r²SCAN+U predicts that MgNi2(PO4)2 (C2/c) has a P–O nearest-neighbor distance of 1.53 Å, a Ni–O nearest-neighbor distance of 1.95 Å and a Mg–O nearest-neighbor distance of 2.06 Å.
r2SCAN gives double perovskite Sr2ZnOsO6 an Os–O nearest-neighbor distance of 1.91 Å, a Zn–O nearest-neighbor distance of 2.06 Å and a Sr–O nearest-neighbor distance of 2.60 Å.
r2SCAN gives Ba3Pd2Ga2 (Immm, no. 71) a nearest-neighbour Ga–Ga distance of 2.52 Å, a Pd–Ga nearest-neighbor distance of 2.58 Å and a Ba–Pd nearest-neighbor distance of 3.26 Å.
r²SCAN+U predicts that CaNi2O4 (Cmcm, no. 63) has a Ni–O nearest-neighbor distance of 1.87 Å and a Ca–O nearest-neighbor distance of 2.23 Å.
r2SCAN predicts that Sc3Re2Si4 (C2/c, no. 15) has a Re–Si nearest-neighbor distance of 2.43 Å, a nearest-neighbour Si–Si distance of 2.45 Å and a Sc–Si nearest-neighbor distance of 2.58 Å.
r²SCAN+rVV10 predicts that C18H14BrN (P1, no. 1) has a C–H nearest-neighbor distance of 1.08 Å, a C–N nearest-neighbor distance of 1.16 Å, a nearest-neighbour C–C distance of 1.34 Å and a C–Br nearest-neighbor distance of 1.90 Å.
r2SCAN gives AgAuZnGa (F-43m, no. 216) an Ag–Ga nearest-neighbor distance of 2.76 Å, an Ag–Zn nearest-neighbor distance of 2.76 Å and an Au–Zn nearest-neighbor distance of 2.76 Å.
r²SCAN+U+rVV10 gives Na5TiCl8 (Cmmm, no. 65) a Ti–Cl nearest-neighbor distance of 2.44 Å and a Na–Cl nearest-neighbor distance of 2.71 Å.
r2SCAN predicts that K2Na(O2)2 (Ibam) has a nearest-neighbour O–O distance of 1.42 Å, a Na–O nearest-neighbor distance of 2.37 Å and a K–O nearest-neighbor distance of 2.73 Å.
r²SCAN+U+rVV10 gives francisite-type BiCu3O2(SeO3)2I a Se–O nearest-neighbor distance of 1.69 Å, a Cu–O nearest-neighbor distance of 1.94 Å, a Bi–O nearest-neighbor distance of 2.26 Å and a Cu–I nearest-neighbor distance of 3.14 Å.
r²SCAN+rVV10 predicts that BaPtBiAs (Cmcm, no. 63) has a Pt–As nearest-neighbor distance of 2.45 Å, a Pt–Bi nearest-neighbor distance of 2.83 Å and a Ba–As nearest-neighbor distance of 3.38 Å.
r²SCAN+rVV10 gives C12H18Br4 (Cc, no. 9) a C–H nearest-neighbor distance of 1.09 Å and a C–Br nearest-neighbor distance of 1.98 Å.
r2SCAN gives Mn3Co4Ge (I4/mmm, no. 139) a Mn–Co nearest-neighbor distance of 2.45 Å and a Co–Ge nearest-neighbor distance of 2.47 Å.
r2SCAN gives BaLaGe (Cmcm, no. 63) a La–Ge nearest-neighbor distance of 3.17 Å and a Ba–Ge nearest-neighbor distance of 3.40 Å.
r2SCAN gives FeCo2 (Cmcm, no. 63) a Fe–Co nearest-neighbor distance of 2.42 Å and a nearest-neighbour Co–Co distance of 2.44 Å.
r2SCAN gives Mg3Pt12Ge (P4/mmm) a Mg–Pt nearest-neighbor distance of 2.77 Å, a Pt–Ge nearest-neighbor distance of 2.77 Å and a nearest-neighbour Pt–Pt distance of 2.77 Å.
r2SCAN predicts that Na2B2S7 (C2/c, no. 15) has a B–S nearest-neighbor distance of 1.90 Å and a Na–S nearest-neighbor distance of 2.93 Å.
r2SCAN predicts that La2PuTaN5 (Cmc21, no. 36) has a Ta–N nearest-neighbor distance of 1.92 Å, a Pu–N nearest-neighbor distance of 2.28 Å and a La–N nearest-neighbor distance of 2.50 Å.
r2SCAN gives CoIrPt2 (R3m, no. 160) a Co–Ir nearest-neighbor distance of 2.55 Å, a Co–Pt nearest-neighbor distance of 2.61 Å and a nearest-neighbour Pt–Pt distance of 2.71 Å.
r2SCAN predicts that YMgPd4Ga2 (P4/mmm, no. 123) has a Mg–Pd nearest-neighbor distance of 2.70 Å, a Pd–Ga nearest-neighbor distance of 2.70 Å and an Y–Pd nearest-neighbor distance of 2.85 Å.
r2SCAN predicts that Sr2RuTaO6 (C2/m, no. 12) has a Ta–O nearest-neighbor distance of 1.98 Å, a Ru–O nearest-neighbor distance of 2.02 Å and a Sr–O nearest-neighbor distance of 2.58 Å.
r²SCAN+U+rVV10 predicts that Rb2WCl4F2 (C2/m, no. 12) has a W–F nearest-neighbor distance of 1.94 Å, a W–Cl nearest-neighbor distance of 2.41 Å and a Rb–F nearest-neighbor distance of 2.84 Å.
r2SCAN predicts that Mg2VO3(PO4) (Cm, no. 8) has a P–O nearest-neighbor distance of 1.53 Å, a V–O nearest-neighbor distance of 1.69 Å and a Mg–O nearest-neighbor distance of 2.01 Å.
r²SCAN+rVV10 predicts that PbAl2Cl8 (C2/c, no. 15) has an Al–Cl nearest-neighbor distance of 2.09 Å and a Pb–Cl nearest-neighbor distance of 2.90 Å.